First-principles data

La4Se3OAt4 (Cm, #8); rVV10; formation energy: -1.9 eV per atom
MgPt2Al (P4/mmm); HSE; formation energy: -1.1 eV per atom
Hf2ZrVN2 (Pm); GGA-PBEsol; formation energy: -1.2 eV per atom
Zn2CaSr2P4 (C2/m, #12); r²SCAN; formation energy: -1.0 eV per atom
AlNaAsH (P6_3mc, #186); LDA (remark: doubtful: it includes the strain energy of another functional's geometry); formation energy: -0.5 eV per atom
AuRb4Br2Cl (P2/m, #10); GGA-PBEsol; formation energy: -1.4 eV per atom
Rb2TeI6 (Fm-3m); AM05; formation energy: -1.0 eV per atom
RhK2O2F (P-3m1, #164); LDA (remark: doubtful: it includes the strain energy of another functional's geometry); formation energy: -1.8 eV per atom
SnScSbTe4 (R3m, #160); optB86b-vdW (remark: doubtful: it includes the strain energy of another functional's geometry); formation energy: -0.6 eV per atom
WNbSiN (Pmm2); TM (remark: doubtful: it includes the strain energy of another functional's geometry); formation energy: -0.3 eV per atom
Cd2Be4S5Se (R3m); r²SCAN; formation energy: -0.9 eV per atom
Hf2TeSe (Pc, #7); GGA-PBEsol; formation energy: -0.9 eV per atom
Co4GaAl2Sn (Pmmm); GGA-PBEsol; formation energy: -0.3 eV per atom
Sn3Ge2 (Imm2, #44); AM05; formation energy: 0.0 eV per atom
Zn3Hg2MgS6 (Cm, #8); PBEsol+D3(BJ) (remark: doubtful: it includes the strain energy of another functional's geometry); formation energy: -0.7 eV per atom
TiSn3SSe7 (P3m1); vdW-DF-cx; formation energy: -0.6 eV per atom